Simulation summary

potassium aluminum molybdate (KAlMo2O8) (P-3m1) by r2SCAN meta-GGA → high-frequency dielectric constant 2.95, frequency of the lowest-lying optic mode at the zone centre 30 cm-1, wavenumber of the highest vibrational mode at the Brillouin zone center with TO–LO splitting 1016 cm-1, mean wavenumber of the polar vibrational modes 172 cm-1
AcLa3Te2 (I4mm) by DFT (PBEsol) → electron-phonon-coupling-weighted log-average phonon energy 9.3 meV, intrinsic London penetration depth 77 nm, superconducting coherence length in the clean limit 85 nm, superconducting gap anisotropy on the Fermi surface 102 %, λ_ep⟨(ħω)²⟩ 78 meV²
NiAs-type barium oxide by r2SCAN meta-GGA → largest principal effective mass of holes 1.83 m0, vertical energy spacing from the valence band edge to the next band below 0.86 eV, smallest splitting between the lowest and next conduction bands near the conduction band minimum 1.81 eV, closest approach in energy of the top valence band to the next lower band around the VBM 0.42 eV
Th3C2N (P-3m1) by r2SCAN meta-GGA → heat of formation -0.9 eV atom⁻¹
Rb2UTiO6 (Amm2) by r2SCAN meta-GGA → heat of formation -2.9 eV atom⁻¹
β-boron oxide by r2SCAN meta-GGA → ε(0) 6 [experimental value: B2O3 (amorphous): static permittivity 3.2 (trace sodium oxide impurity)]
Zn11Y3 (Immm) by r2SCAN+rVV10 → heat of formation -0.4 eV atom⁻¹
ZrTaTe6 (P21/m) by r2SCAN+rVV10 → heat of formation -0.6 eV atom⁻¹
Li3GeO (P4/mmm) by r2SCAN meta-GGA → heat of formation -1.1 eV atom⁻¹
Hg2PbSeS2 (R3m) by HSE06+D3 → heat of formation -0.3 eV atom⁻¹
perovskite potassium nickel trifluoride by r2SCAN+U → shear modulus G 46 GPa, modulus of elasticity 117 GPa [experimental value: shear modulus 45.6 GPa (perovskite, 298 K, Hill average of measured single-crystal constants, ultrasonic pulse)]
PaTlO4 (R-3m) by HSE06 hybrid DFT → calculated direct band gap 3.44 eV
GaAlSb2 (P3m1), gap: own, wavelength: 589, thickness: 500 by r2SCAN with independent particles and r2SCAN's gap, where absorption reaches 1 per μm → photon energy at which the absorption coefficient reaches 1 μm⁻¹ 0.77 eV
sodium metaborate (NaBO2) (P21/c) by r2SCAN meta-GGA (remark: without LO-TO splitting) → top zone-centre optical mode 1465 cm-1
LiH (P63/mmc) by r2SCAN meta-GGA → r2SCAN-calculated ε_inf 3.26 [experimental value: LiH (Fm-3m): electronic permittivity 3.6 (low temperature)]
NiYCaH5 (Ama2) by r2SCAN meta-GGA → mean atomic volume 10 Å³ per atom
Al6Sr4O13 (I-43m) by r2SCAN+rVV10 → calculated density 3.24 g/cm³, E_compound − E_competing phases 53 meV atom⁻¹, atomization energy per atom 6.21 eV atom⁻¹
ThSbSe (P4/nmm) by phonons alone in PBEsol, at 300 K → electronic mean free path ℓ at T = 300 K 11.5 nm
SnO2 (P2/m) by DFT-LDA → high-frequency dielectric constant 4.27, frequency of the lowest-lying optic mode at the zone centre 56 cm-1, wavenumber of the highest vibrational mode at the Brillouin zone center with TO–LO splitting 753 cm-1, total width of the hyperbolic bands 373 cm-1 [experimental value: SnO2 (rutile, P42/mnm): electronic permittivity 4 (directional average)]
rhombohedral lanthanum gallate by an optimally tuned hybrid (PBE-based) → optimally tuned α_SR 24.3 %, spread of the Wannier function used for tuning 1.37 Å²
Bi2FeHf6 (P-62m) by r2SCAN, from the Fermi surface → average plasma frequency ω_p 2.88 eV
cesium germanium bromide (CsGeBr3) (Cmc21) by r2SCAN meta-GGA → mean atomic volume 39 Å³ per atom
cesium tin bromide (CsSnBr3) (P4/mbm) by r2SCAN, of the electrons alone → index of refraction (n) 2.382, refractive index anisotropy (Δn) 0.124
PtIrLi2 (Imm2) by phonons alone in PBEsol, at 300 K → electronic mean free path ℓ at T = 300 K 13.0 nm
PdTe5 (P2/m) by r2SCAN meta-GGA → calculated density 6.95 g/cm³, E_compound − E_competing phases 34 meV atom⁻¹, atomization energy per atom 2.71 eV atom⁻¹, DOS at the Fermi level 0.38 per eV per atom
Al7Ga (P4/mmm) by DFT (PBEsol) → PBEsol temperature derivative of pressure at constant volume and 300 K 5.12 MPa/K
ZrIn2S4Cl2 (C2/m) by HSE06 hybrid DFT → calculated direct band gap 2.17 eV
Ca3Cd2 (P4/mbm), wavelength: 633, thickness: 10 by DFT (PBE) → CIELAB chroma 9, total solar absorptance of a smooth, flat surface 24 %, luminous transmittance in daylight (10 nm film) 59 %, width of the spectral range with hyperbolic behavior 0.00 eV, reflectivity difference ΔR between polarisations at λ = 633 nm 1 points
TiLiON (Pbcm), spin polarisation off by r2SCAN meta-GGA → mean atomic volume 11 Å³ per atom
NaZrTe2 (R-3m) by r2SCAN meta-GGA → calculated band-gap energy 0.0 eV
PbTiB2O6 (R-3) by HSE06 hybrid DFT → calculated band-gap energy 4.0 eV
OsCaAsF (P4/nmm) by r2SCAN meta-GGA → r2SCAN resistivity of a square wire of width 8 nm at 300 K 39.6 μΩ·cm